compound & space group & case & theory & remark & mean atomic volume [Å³ per atom] \\
\hline
Ba2TlNbO6 & I4/m, No. 87 & - & DFT-LDA & - & 14 \\
antiperovskite Sr3SnO & Pm-3m & +1.2% biaxial strain in the (001) plane & HSE06 hybrid DFT & doubtful: the result may have an error that comes from the set-up or the analysis & 28 \\
MoNi5 & Cmmm & - & HSE06 hybrid DFT & - & 11 \\
MgPt2Si2 & C2/m, No. 12 & - & r2SCAN meta-GGA & - & 16 \\
YScZr & I4mm, No. 107 & - & GGA-PBEsol & - & 25 \\
YNiRh & P-6m2, No. 187 & - & BEEF-vdW & - & 19 \\
ScZn3InO6 & R3m, No. 160 & pressure: 4 GPa & DFT-LDA & - & 12 \\
ZnPt2Ga & I4/mmm, No. 139 & - & WC & - & 14 \\
Mg2Si3 & Pnnm, No. 58 & - & PET-OMat-S (machine-learned potential) & - & 19 \\
BaAg2SnS2Te2 & C2, No. 5 & - & GGA-PBEsol & - & 28 \\
NaTlSe2 & P-6m2 & - & MACE-MPA-0 (machine-learned potential) & - & 31 \\
BeZn2CdSeTe3 & Pm, No. 6 & pressure: 4 GPa & HSE06 hybrid DFT & - & 25 \\